Simulation summary

| Crystal | System | Method | Remark | Result |
|---|---|---|---|---|
| an extra O atom in amorphous Ni55W45 | in one cell, at the highest saddle of the easiest endless path, with nearby atoms Ni 1.85, W 2.04, W 2.05, W 2.07, Ni 2.14, W 2.49 Å away, without zero-point energy | PBEsol on rescaled r²SCAN geometries | not checked against measurements; for H in metallic glasses such barriers are mostly above the measured ones; a learned potential made the glass | activation energy Qp for permeation from gaseous triplet O2 on a per-atom basis -0.42 eV |
| added hydrogen atom in amorphous Ti42C17N41 | mean over cells, without zero-point energy | PBEsol on rescaled r²SCAN geometries | not checked against measurements; for H in metallic glasses such barriers are mostly above the measured ones; a learned potential made the glass | energy barrier to permeation per permeating atom measured from gas-phase H2 0.85 eV; activation barrier for diffusion 1.53 eV |
| added chlorine atom in amorphous Ta50N32O18 | mean over cells, without zero-point energy | RPBE on rescaled r²SCAN geometries | not checked against measurements; a cell of the glass isn't fully settled; the settled glass's own saddles weren't calculated, which makes the barrier unsure; an unconverged hop may be higher; leaves out a cell with no converged saddle; for H in metallic glasses such barriers are mostly above the measured ones; a learned potential made the glass | energy barrier to permeation per permeating atom measured from gas-phase Cl2 3.24 eV |
| added oxygen atom in amorphous Cu50Ta50 | mean over cells, without zero-point energy | RPBE on rescaled r²SCAN geometries | not checked against measurements; for H in metallic glasses such barriers are mostly above the measured ones; a learned potential made the glass | activation energy Qp for permeation from gaseous triplet O2 on a per-atom basis -1.72 eV |
| added chlorine atom in amorphous W36Si14N50 | mean over cells, without zero-point energy | r2SCAN meta-GGA | not checked against measurements; a cell of the glass isn't fully settled; the settled glass's own saddles weren't calculated, which makes the barrier unsure; leaves out a cell with no converged saddle; for H in metallic glasses such barriers are mostly above the measured ones; a learned potential made the glass | energy barrier to permeation per permeating atom measured from gas-phase Cl2 3.35 eV; activation barrier for diffusion 4.48 eV |
| an extra N atom in amorphous Ta75Si25 | mean over cells, without zero-point energy | RPBE on rescaled r²SCAN geometries | not checked against measurements; for H in metallic glasses such barriers are mostly above the measured ones; a learned potential made the glass | energy barrier to permeation per permeating atom measured from gas-phase N2 -0.04 eV |
| added fluorine atom in amorphous Ta4N | in one cell, at the highest saddle of the easiest endless path, with nearby atoms Ta 1.99, Ta 2.02, Ta 2.07 Å away, without zero-point energy | RPBE on rescaled r²SCAN geometries | not checked against measurements; for H in metallic glasses such barriers are mostly above the measured ones; a learned potential made the glass | energy barrier to permeation per permeating atom measured from gas-phase F2 -0.60 eV |
| added hydrogen atom in amorphous Ta75Si25 | in one cell, at the highest saddle of the easiest endless path, with nearby atoms Ta 1.84, Ta 1.87, Ta 1.87 Å away, without zero-point energy | r2SCAN meta-GGA | this method missed its lab check on diffusion barriers; for H in metallic glasses such barriers are mostly above the measured ones; a learned potential made the glass | energy barrier to permeation per permeating atom measured from gas-phase H2 0.09 eV; activation barrier for diffusion 0.60 eV |